First-principles data

Within DFT-r2SCAN, GaMgSc2Si (Pmc21) is found to have a net moment of 0.00 μB per atom.
Within r2SCAN+rVV10, BaGeS3 (P21/c) is found to have a density of 3.87 g/cm³, an energy above competing phases of 34 meV/atom and a cohesive energy of 4.42 eV/atom. Experiment gives BaGeS3 (orthorhombic) a density of 3.83 g/cm³ (calculated from X-ray cell).
Within r2SCAN+rVV10, InZnLi3Ge2 (R3m) is found to have an energy of formation of -0.34 eV per atom.
MgTiOsPt (F-43m) was studied in DFT-PBE, where its energy of formation equals -0.56 eV per atom.
MgIrAs (P4/nmm) was studied in DFT-r2SCAN, where its density equals 9.46 g/cm³, its energy above competing phases equals 151 meV/atom, its cohesive energy equals 4.31 eV/atom and its states at Fermi level equals 0.40 per eV per atom.
MnVB4 (P-6m2) was studied in DFT-r2SCAN, where its energy of formation equals -0.26 eV per atom.
Within DFT-r2SCAN, Ba2InBSe5 (Pmm2) is found to have a volume of 30.6 Å³ per atom.
La2Ac3Te3 (P63/mcm) was studied in r2SCAN+rVV10, where its energy of formation equals -1.27 eV per atom.